Simulation summary

According to PET-MAD-S 1.6 (machine-learned potential), TaTi3Si4 in Pmmm has a modulus of rigidity (Hill average) of 62.22 GPa, an E_Hill of 162.5 GPa and a Voigt-Reuss-Hill Poisson ratio ν_VRH of 0.306.